First-principles data

amorphous gallium-germanium-tellurium-selenium (11 at.% Ga, 31 at.% Ge, 10 at.% Te and 48 at.% Se); r2SCAN+rVV10 (remark: a learned potential made the glass; this method failed its lab check; its conductivities tend to be low); k$_{AF}$ (T = 100 K): 0.158 W/(m K); k$_{AF}$ (T = 150 K): 0.169 W/(m K); k$_{AF}$ (T = 200 K): 0.174 W/(m K); k$_{AF}$ (T = 250 K): 0.177 W/(m K); k$_{AF}$ (T = 400 K): 0.180 W/(m K); k$_{AF}$ (T = 500 K): 0.180 W/(m K)
amorphous Si$_{30.1}$Al$_{10}$O$_{29.4}$N$_{30.6}$; r2SCAN+rVV10 (remark: a learned potential made the glass; this method failed its lab check; its conductivities tend to be low); k$_{AF}$ (T = 100 K): 0.474 W/(m K); k$_{AF}$ (T = 150 K): 0.747 W/(m K); k$_{AF}$ (T = 200 K): 0.954 W/(m K); k$_{AF}$ (T = 250 K): 1.11 W/(m K); k$_{AF}$ (T = 400 K): 1.38 W/(m K); k$_{AF}$ (T = 500 K): 1.48 W/(m K)
amorphous La66Al34 oxynitride with 16% N; r2SCAN+rVV10 (remark: a learned potential made the glass; this method failed its lab check; its conductivities tend to be low); k$_{AF}$ (T = 600 K): 0.823 W/(m K)
amorphous Ta$_{27.3}$Hf$_{1.4}$O$_{71.2}$; r2SCAN+rVV10 (remark: a learned potential made the glass; this method failed its lab check; its conductivities tend to be low); k$_{AF}$ (T = 100 K): 0.350 W/(m K); k$_{AF}$ (T = 150 K): 0.472 W/(m K); k$_{AF}$ (T = 200 K): 0.560 W/(m K); k$_{AF}$ (T = 250 K): 0.626 W/(m K); k$_{AF}$ (T = 400 K): 0.738 W/(m K); k$_{AF}$ (T = 500 K): 0.776 W/(m K)
amorphous Sn$_{25.5}$In$_{6.5}$Si$_{2.4}$O$_{65.6}$; r2SCAN+rVV10 (remark: a learned potential made the glass; this method failed its lab check; its conductivities tend to be low); k$_{AF}$ (T = 100 K): 0.413 W/(m K); k$_{AF}$ (T = 150 K): 0.548 W/(m K); k$_{AF}$ (T = 200 K): 0.642 W/(m K); k$_{AF}$ (T = 250 K): 0.708 W/(m K); k$_{AF}$ (T = 400 K): 0.812 W/(m K); k$_{AF}$ (T = 500 K): 0.844 W/(m K)
amorphous Sn$_{15.9}$Ga$_{11}$In$_{5.7}$Zn$_{5.3}$O$_{62.1}$; r2SCAN+rVV10 (remark: a learned potential made the glass; this method failed its lab check; its conductivities tend to be low); k$_{AF}$ (T = 100 K): 0.457 W/(m K); k$_{AF}$ (T = 150 K): 0.609 W/(m K); k$_{AF}$ (T = 200 K): 0.714 W/(m K); k$_{AF}$ (T = 250 K): 0.787 W/(m K); k$_{AF}$ (T = 400 K): 0.902 W/(m K); k$_{AF}$ (T = 500 K): 0.936 W/(m K)
amorphous Si76La24 oxide; r2SCAN+rVV10 (remark: a learned potential made the glass; this method failed its lab check; its conductivities tend to be low); k$_{AF}$ (T = 600 K): 0.823 W/(m K)
amorphous Sb23As7Ge7Te63; r2SCAN+rVV10 (remark: a learned potential made the glass; this method failed its lab check; its conductivities tend to be low); k$_{AF}$ (T = 100 K): 0.141 W/(m K); k$_{AF}$ (T = 150 K): 0.147 W/(m K); k$_{AF}$ (T = 200 K): 0.149 W/(m K); k$_{AF}$ (T = 250 K): 0.150 W/(m K); k$_{AF}$ (T = 400 K): 0.151 W/(m K); k$_{AF}$ (T = 500 K): 0.151 W/(m K)
amorphous Hf36Ta29Al18Zr17 oxide; r2SCAN+rVV10 (remark: a learned potential made the glass; this method failed its lab check; its conductivities tend to be low); k$_{AF}$ (T = 100 K): 0.382 W/(m K); k$_{AF}$ (T = 150 K): 0.539 W/(m K); k$_{AF}$ (T = 200 K): 0.662 W/(m K); k$_{AF}$ (T = 250 K): 0.755 W/(m K); k$_{AF}$ (T = 400 K): 0.910 W/(m K); k$_{AF}$ (T = 500 K): 0.961 W/(m K)
amorphous Sn66Si27Zn7 oxide; r2SCAN+rVV10 (remark: a learned potential made the glass; this method failed its lab check; its conductivities tend to be low); k$_{AF}$ (T = 600 K): 0.736 W/(m K)
amorphous Si83P17 oxide; r2SCAN+rVV10 (remark: a learned potential made the glass; this method failed its lab check; its conductivities tend to be low); k$_{AF}$ (T = 600 K): 1.05 W/(m K)
amorphous In$_{24.8}$Ga$_{15.2}$O$_{60}$; r2SCAN+rVV10 (remark: a learned potential made the glass; this method failed its lab check; its conductivities tend to be low); k$_{AF}$ (T = 600 K): 0.896 W/(m K)